According to DFT (LDA), monoclinic AlAsIn₂P₂ (Cm) (uniaxial strain ∥ [010]: +2%, transverse dimensions constant) has an energy difference ΔE with respect to the unstrained lattice of 3.752 meV atom⁻¹ and an axial stress under uniaxial loading (tensile positive) of 2.442 GPa.
At the PET-OMAD-S (machine-learned potential) level, a two-dimensional crystal of Al₆SSe₅ (+1% in-plane biaxial strain) shows an energy difference ΔE with respect to the unstrained lattice of 1.599 meV atom⁻¹ and an avg. in-plane σ_2D (tension > 0) of 0.840 N/m.
According to MACE-MPA-0 (machine-learned potential), tetragonal FeMnPt₂ (I4̄m2) (uniaxial strain ∥ [001]: -1.5%, transverse dimensions constant) has an energy difference ΔE with respect to the unstrained lattice of 2.530 meV atom⁻¹ and an axial stress under uniaxial loading (tensile positive) of -3.815 GPa.
According to MACE-MPA-0 (machine-learned potential), orthorhombic BCoFe (Ima2) (under biaxial strain of +1.6% in the (001) plane, other dimensions fixed) has an energy difference ΔE with respect to the unstrained lattice of 7.782 meV atom⁻¹ and an average in-plane normal stress (+ tensile, − compressive) of 8.586 GPa.